crystal	space group	system	method	remark	result
reaction HCl* → Cl* + H* on Ru/Si-terminated CsCl-type RuSi(110) precovered with 3.1 Cl per nm²	-	periodic surface cell of 0.97 square nanometres	RPBE//rev-vdW-DF2	any barrier to entering the layer is left out	energy of the transition state relative to the gas-phase reactant 0.35 eV
nickel monosilicide	No. 62	randomly distributed substitutional Pd on Ni sites, 3.1 defects per 100 lattice sites, i.e. 6% of the Ni sublattice, static lattice, directionally averaged	LDA + Kubo-Greenwood on PBEsol geometries	the extrapolation to zero broadening is over 20% unsure; may be somewhat high, as the method gives the perfect crystal a resistivity too	residual resistivity 3.9 μΩ cm; residual resistivity per defect concentration 1.2 μΩ cm per % of sites
a shorted capacitor of polar (Pca21) Hf0.5Zr0.5O2 (001) between N-ended TiN(111) electrodes	-	8 cation planes thick, ordered alloy, rock-salt TiN strained to fit the film, abrupt single-domain model, polarization counted from cubic fluorite, with 1/2 H added for each outermost cation at its top interface, polarized toward the top interface	RPBE on r2SCAN+rVV10 geometries	the same calculation in HSE06 missed its lab check; an electrode reconstructed	electron barrier (interface that the polarization points away from) 2.39 eV; electron barrier (interface that the polarization points toward) 3.64 eV; hole barrier (interface that the polarization points away from) 1.79 eV; hole barrier (interface that the polarization points toward) 0.55 eV
HF attack on a Ge(SiH3)(OH)2-SiH3 cluster representing SiGe with Ge–Si bond rupture in aqueous medium	-	microsolvated by 6 extra waters, 1 mol/L etchant, direct reaction without forming an adduct, not the most favorable path found	ωB97M-V/SMD//B3LYP-D4	this method missed its lab check; ωB97M-V's barriers for Ge and SiGe are far above those from measured etch rates	Gibbs energy barrier at 25 °C (largest rise from the reactants or any minimum reached first) 147.1 kJ/mol